DFT results

Compound & Symmetry & Theory & Result \\
\hline
Cu$_4$Hf$_3$Si$_6$ & I4/mmm & r²SCAN & average volume of hafnium atoms by Bader partitioning 13.6 Å^3; average volume of copper atoms by Bader partitioning 12.3 Å^3; average volume of silicon atoms by Bader partitioning 16.6 Å^3 \\
CsTlPbBr6 & P312 & r2SCAN+rVV10 & average volume of cesium atoms by Bader partitioning 40.6 Å^3; average volume of thallium atoms by Bader partitioning 19.7 Å^3; average volume of lead atoms by Bader partitioning 25.8 Å^3; average volume of bromine atoms by Bader partitioning 42.5 Å^3 \\
La3Ga2Ge3 & Cmcm & r²SCAN & average volume of lanthanum atoms by Bader partitioning 23.6 Å^3; average volume of gallium atoms by Bader partitioning 22.7 Å^3; average volume of germanium atoms by Bader partitioning 25.6 Å^3 \\
La2Y2O & P4/mmm & r2SCAN+rVV10 & average volume of lanthanum atoms by Bader partitioning 31.2 Å^3; average volume of yttrium atoms by Bader partitioning 28.3 Å^3; average volume of oxygen atoms by Bader partitioning 13.4 Å^3 \\
Ba2GdCmO6 & Fm-3m & r²SCAN & average volume of barium atoms by Bader partitioning 24.9 Å^3; average volume of gadolinium atoms by Bader partitioning 13.6 Å^3; ⟨V$_{Bader}$⟩(Cm) 14.1 Å^3; average volume of oxygen atoms by Bader partitioning 15.0 Å^3 \\
Na2Sc2NpS6 & C2/m & r²SCAN & average volume of sodium atoms by Bader partitioning 9.5 Å^3; average volume of scandium atoms by Bader partitioning 10.2 Å^3; average volume of neptunium atoms by Bader partitioning 18.7 Å^3; average volume of sulfur atoms by Bader partitioning 32.2 Å^3 \\
GeS$_4$TlY & P2$_1$/m & r2SCAN+rVV10 & average volume of thallium atoms by Bader partitioning 30.0 Å^3; average volume of yttrium atoms by Bader partitioning 14.8 Å^3; average volume of germanium atoms by Bader partitioning 11.9 Å^3; average volume of sulfur atoms by Bader partitioning 28.8 Å^3 \\
CuMnPtZn & F-43m & r²SCAN & average volume of manganese atoms by Bader partitioning 10.6 Å^3; average volume of platinum atoms by Bader partitioning 20.7 Å^3; average volume of copper atoms by Bader partitioning 12.6 Å^3; average volume of zinc atoms by Bader partitioning 11.4 Å^3 \\
MnSr$_2$Te$_3$ & Pnma & r2SCAN+rVV10 & average volume of strontium atoms by Bader partitioning 20.9 Å^3; average volume of manganese atoms by Bader partitioning 15.8 Å^3; average volume of tellurium atoms by Bader partitioning 46.7 Å^3 \\
AgP$_3$S$_6$ & P2/c & r2SCAN+rVV10 & average volume of silver atoms by Bader partitioning 18.6 Å^3; average volume of phosphorus atoms by Bader partitioning 12.5 Å^3; average volume of sulfur atoms by Bader partitioning 26.7 Å^3 \\
Sc4Ru2PdSn & R-3m & r²SCAN & average volume of scandium atoms by Bader partitioning 10.7 Å^3; average volume of ruthenium atoms by Bader partitioning 25.7 Å^3; average volume of palladium atoms by Bader partitioning 23.5 Å^3; average volume of tin atoms by Bader partitioning 26.4 Å^3 \\
Na$_3$S$_8$Y$_3$Zr & R-3m & r²SCAN & average volume of sodium atoms by Bader partitioning 9.4 Å^3; average volume of yttrium atoms by Bader partitioning 14.3 Å^3; average volume of zirconium atoms by Bader partitioning 12.5 Å^3; average volume of sulfur atoms by Bader partitioning 33.6 Å^3 \\
Rh3SbTe & Pmc21 & r²SCAN & average volume of rhodium atoms by Bader partitioning 17.8 Å^3; average volume of antimony atoms by Bader partitioning 19.1 Å^3; average volume of tellurium atoms by Bader partitioning 24.9 Å^3 \\
ScNi4As2 & P42/mnm & r²SCAN & average volume of scandium atoms by Bader partitioning 10.8 Å^3; average volume of nickel atoms by Bader partitioning 11.6 Å^3; average volume of arsenic atoms by Bader partitioning 17.4 Å^3 \\
NiSc$_2$Sn & P2$_1$/m & r²SCAN & average volume of scandium atoms by Bader partitioning 12.3 Å^3; average volume of nickel atoms by Bader partitioning 22.6 Å^3; average volume of tin atoms by Bader partitioning 31.1 Å^3 \\
Pt$_4$RhTi$_5$ & P4/mmm & r²SCAN & average volume of titanium atoms by Bader partitioning 9.8 Å^3; average volume of rhodium atoms by Bader partitioning 19.2 Å^3; average volume of platinum atoms by Bader partitioning 21.1 Å^3 \\
Ag$_5$SbSe$_5$ & C2/m & r²SCAN & average volume of silver atoms by Bader partitioning 21.6 Å^3; average volume of antimony atoms by Bader partitioning 19.9 Å^3; average volume of selenium atoms by Bader partitioning 24.7 Å^3 \\
C$_7$H$_{14}$ClNO$_6$ & P-1 & r2SCAN+rVV10 & average volume of carbon atoms by Bader partitioning 7.1 Å^3; average volume of hydrogen atoms by Bader partitioning 4.7 Å^3; average volume of oxygen atoms by Bader partitioning 16.2 Å^3; average volume of nitrogen atoms by Bader partitioning 9.0 Å^3; average volume of chlorine atoms by Bader partitioning 33.7 Å^3 \\
Ti4IrAl & C2/m & r²SCAN & average volume of titanium atoms by Bader partitioning 12.8 Å^3; average volume of iridium atoms by Bader partitioning 25.1 Å^3; average volume of aluminum atoms by Bader partitioning 18.4 Å^3 \\
F$_7$LaNi & P2$_1$/c & r2SCAN+U & average volume of lanthanum atoms by Bader partitioning 17.7 Å^3; average volume of nickel atoms by Bader partitioning 6.0 Å^3; average volume of fluorine atoms by Bader partitioning 14.2 Å^3 \\
CuSbTe & P2$_1$3 & r²SCAN & average volume of copper atoms by Bader partitioning 14.4 Å^3; average volume of antimony atoms by Bader partitioning 26.2 Å^3; average volume of tellurium atoms by Bader partitioning 29.6 Å^3 \\
ordered CaSe$_{0.25}$S$_{0.75}$ & P2/c & r²SCAN & average volume of calcium atoms by Bader partitioning 13.4 Å^3; average volume of selenium atoms by Bader partitioning 36.5 Å^3; average volume of sulfur atoms by Bader partitioning 33.5 Å^3 \\
Au$_2$Mg$_6$Pt & P-62m & r²SCAN & average volume of magnesium atoms by Bader partitioning 6.8 Å^3; average volume of platinum atoms by Bader partitioning 45.9 Å^3; average volume of gold atoms by Bader partitioning 42.6 Å^3 \\
Au$_6$Ca$_2$Pd & P-3m1 & r²SCAN & average volume of calcium atoms by Bader partitioning 13.8 Å^3; average volume of palladium atoms by Bader partitioning 20.0 Å^3; average volume of gold atoms by Bader partitioning 22.6 Å^3 \\